Simulation summary

Mg diffusion in bulk Ir was studied in RPBE (remark: the same calculation in r2SCAN missed its lab check), where its energy of the substitutional Mg above the most stable state of Mg there equals 0.00 eV and its energy of the pair of substitutional Mg and a vacancy on Ir sites above the most stable state of Mg there equals 1.51 eV.